compound & space group & system & functional & result \\
\hline
In$_4$Se$_3$S & Cm & 2D slab, 1 monolayer & PBE+D3(BJ) & mean nearest-neighbour (NN) spacing 2.616 Å; vertical height h between the lowest and highest atoms 5.436 Å; cell parameter a 3.988 Å; lattice constant b 6.903 Å \\
cubic NiP2 & Pa-3 & (001) surface, 10.8 Å film & DFT (PBEsol) & mean nearest-neighbour (NN) spacing 2.168 Å; extent of the slab's atomic coordinates along the surface normal 8.706 Å; minimum interatomic distance 2.121 Å \\